DFT results

GGA-PBEsol predicts that Hf2SrBaO6 in P4/mmm (ε_biax = +0.8% in the (110) plane) has an elastic strain energy of 0.365 meV per atom and an average in-plane normal stress (+ tensile, − compressive) of 2.645 GPa.
MACE-MPA-0 (machine-learned potential) predicts that AlGaInN3 in P3m1 (ε_biax = -0.75% in the (0001) plane) has an elastic strain energy of 1.605 meV per atom and an average in-plane normal stress (+ tensile, − compressive) of -2.759 GPa.